Calculated properties

At the r²SCAN level, VCuSb in P4/nmm shows a volume-normalised absorption cross-section of a small spherical particle in water over 400–700 nm of 11 μm²/μm³ and a volume-normalised absorption cross-section of a small spherical particle in water over 700–1350 nm of 5.4 μm²/μm³.
According to r²SCAN, GdCd₃ in P6₃/mmc has a volume-normalised absorption cross-section of a small spherical particle in water over 400–700 nm of 22 μm²/μm³ and a volume-normalised absorption cross-section of a small spherical particle in water over 700–1350 nm of 4.9 μm²/μm³.
According to r²SCAN, Mg2PtGe2 in C2/m has a volume-normalised absorption cross-section of a small spherical particle in water over 400–700 nm of 13 μm²/μm³ and a volume-normalised absorption cross-section of a small spherical particle in water over 700–1350 nm of 7.1 μm²/μm³.
At the r²SCAN level, SrPtCu2 in R3m shows a volume-normalised absorption cross-section of a small spherical particle in water over 400–700 nm of 21 μm²/μm³ and a volume-normalised absorption cross-section of a small spherical particle in water over 700–1350 nm of 9.1 μm²/μm³.
According to r²SCAN, SrMgPd in Pnma has a volume-normalised absorption cross-section of a small spherical particle in water over 400–700 nm of 30 μm²/μm³ and a volume-normalised absorption cross-section of a small spherical particle in water over 700–1350 nm of 5.7 μm²/μm³.
According to r²SCAN, Sr₂AgSn in P4/mmm has a volume-normalised absorption cross-section of a small spherical particle in water over 400–700 nm of 29 μm²/μm³ and a volume-normalised absorption cross-section of a small spherical particle in water over 700–1350 nm of 6.6 μm²/μm³.
At the r²SCAN level, Ti3SnCN in P-3m1 shows a volume-normalised absorption cross-section of a small spherical particle in water over 400–700 nm of 16 μm²/μm³ and a volume-normalised absorption cross-section of a small spherical particle in water over 700–1350 nm of 5.3 μm²/μm³.
According to r²SCAN, PdPtGa₂ in P2₁ has a volume-normalised absorption cross-section of a small spherical particle in water over 400–700 nm of 12 μm²/μm³ and a volume-normalised absorption cross-section of a small spherical particle in water over 700–1350 nm of 4.8 μm²/μm³.
At the r²SCAN level, SrLaGaGe in Amm2 shows a volume-normalised absorption cross-section of a small spherical particle in water over 400–700 nm of 14 μm²/μm³ and a volume-normalised absorption cross-section of a small spherical particle in water over 700–1350 nm of 5.4 μm²/μm³.
According to r²SCAN, Y5Pt3 in P63/mcm has a volume-normalised absorption cross-section of a small spherical particle in water over 400–700 nm of 24 μm²/μm³ and a volume-normalised absorption cross-section of a small spherical particle in water over 700–1350 nm of 5.0 μm²/μm³.
At the r²SCAN level, HfNiZn₂ in Cmcm shows a volume-normalised absorption cross-section of a small spherical particle in water over 400–700 nm of 18 μm²/μm³ and a volume-normalised absorption cross-section of a small spherical particle in water over 700–1350 nm of 5.0 μm²/μm³.
According to r²SCAN, NbRhIrPt in Pmmm has a volume-normalised absorption cross-section of a small spherical particle in water over 400–700 nm of 6.0 μm²/μm³ and a volume-normalised absorption cross-section of a small spherical particle in water over 700–1350 nm of 2.7 μm²/μm³.